Computed values

GFN1-xTB (tight binding) gives Pt3PdSe8 [C2/m] a density of states within about 0.4 eV of the Fermi level of 0.198 states/eV per atom. PBEsol gives Fe7Pd9 [I4/mmm, No. 139] (under biaxial strain of +1% in the (110) plane, other dimensions fixed) (remark: not the ground state) a density of states within about 0.4 eV of the Fermi level of 1.534 states/eV per atom, a spin polarisation near the Fermi level of -12.96 %, a largest spin moment on one atom of 3.007 μB, an energy relative to the unstrained cell of 3.703 meV/atom and a mean in-plane stress, positive in tension of 4.128 GPa. optB88-vdW gives Ti5Al11 [P4mm] (+2.4% uniaxial strain along [110]) a density of states within about 0.4 eV of the Fermi level of 0.482 states/eV per atom. HSE06 gives Cu4IrNiAl6 [P4mm, No. 99] a density of states within about 0.4 eV of the Fermi level of 0.211 states/eV per atom. HSEsol+SOC predicts that La4FeCuCo2Ge8 [Cm, No. 8] (at 7.5 GPa) has a density of states within about 0.4 eV of the Fermi level of 0.306 states/eV per atom. When LiFeO2 (tetragonal, I41/amd) is measured, the ordered moment is 4.5 μB (for Fe, 77 K). r²SCAN predicts that LiFeO2 (lithium iron dioxide) [I41/amd, No. 141] (moments aligned ↑↑↓↓) has a density of states within about 0.4 eV of the Fermi level of 0.133 states/eV per atom and a largest spin moment on one atom of 4.126 μB. HSE03 predicts that MoReS2Te2 [Cm, No. 8] (under +2.4% shear between [001] and [010]) has a density of states within about 0.4 eV of the Fermi level of 0.180 states/eV per atom. r²SCAN predicts that Sr4Cr3O10 [I4/mmm] (-0.8% biaxial strain in the (001) plane) (remark: not the ground state) has a density of states within about 0.4 eV of the Fermi level of 0.456 states/eV per atom, a spin polarisation near the Fermi level of 99.93 %, a largest spin moment on one atom of 2.060 μB, an energy relative to the unstrained cell of -1.039 meV/atom and a mean in-plane stress, positive in tension of -0.442 GPa. r²SCAN predicts that Ta3FeNi [Cmme, No. 67] has a density of states within about 0.4 eV of the Fermi level of 0.796 states/eV per atom, a spin polarisation near the Fermi level of -13.89 % and a largest spin moment on one atom of 2.364 μB. r²SCAN gives Ni2Au3CuSn6 [P-31m] (remark: doubtful: the average over energy may be far from the value at the Fermi level itself, and can even change the other way) a density of states within about 0.4 eV of the Fermi level of 0.379 states/eV per atom. r²SCAN predicts that V2WN3 [P3, No. 143] (under biaxial strain of +2% in the (0001) plane, other dimensions fixed) has a density of states within about 0.4 eV of the Fermi level of 0.649 states/eV per atom, an energy relative to the unstrained cell of 17.17 meV/atom and a mean in-plane stress, positive in tension of 13.76 GPa. PBEsol gives TiCo2Al [P4/mmm, No. 123] (lattice parameters set to MnCo2Al values) a density of states within about 0.4 eV of the Fermi level of 0.747 states/eV per atom. vdW-DF-C09 predicts that Mo2WCo5Ni4 [Pmm2, No. 25] (at 6 GPa) has a density of states within about 0.4 eV of the Fermi level of 1.109 states/eV per atom. vdW-DF-cx predicts that Sn6Ge5C [P3m1, No. 156] has a density of states within about 0.4 eV of the Fermi level of 0.228 states/eV per atom. PBEsol predicts that BaMn2PSb [I4mm, No. 107] (ferromagnetic (100) sheets with alternating magnetization) (remark: doubtful: the average over energy may be far from the value at the Fermi level itself, and can even change the other way) has a density of states within about 0.4 eV of the Fermi level of 0.709 states/eV per atom. HISS gives Fe5Co4Si3 [Imm2] a density of states within about 0.4 eV of the Fermi level of 0.140 states/eV per atom, a spin polarisation near the Fermi level of 55.07 % and a largest spin moment on one atom of 3.316 μB. r²SCAN gives Zn4Pd6SnPb [C2/m] a density of states within about 0.4 eV of the Fermi level of 0.368 states/eV per atom. MN12-SX gives Al2Ni [I4/mcm] a density of states within about 0.4 eV of the Fermi level of 0.298 states/eV per atom. PBEsol predicts that Sr3Ru2Se7 [I4/mmm] has a density of states within about 0.4 eV of the Fermi level of 0.709 states/eV per atom. EV93 predicts that Y5HfZn6 [Immm] has a density of states within about 0.4 eV of the Fermi level of 0.822 states/eV per atom. PBEsol predicts that Fe10CoPd [C2/m] (+2% uniaxial strain along [010], other dimensions held) has a density of states within about 0.4 eV of the Fermi level of 0.838 states/eV per atom, a spin polarisation near the Fermi level of -12.33 %, a largest spin moment on one atom of 2.748 μB, an energy relative to the unstrained cell of 3.446 meV/atom and a uniaxial stress, positive in tension of 4.897 GPa. LDA gives CrZn3 [I4/mmm, No. 139] (spin polarization neglected) a density of states within about 0.4 eV of the Fermi level of 0.884 states/eV per atom. r2SCAN-L gives Rb2LiNiF6 [Fm-3m, No. 225] (in the ferromagnetic phase) a density of states within about 0.4 eV of the Fermi level of 0.265 states/eV per atom, a spin polarisation near the Fermi level of 98.67 % and a largest spin moment on one atom of 0.892 μB. r²SCAN predicts that Co6Ga5Al [Cmmm, No. 65] has a density of states within about 0.4 eV of the Fermi level of 0.563 states/eV per atom.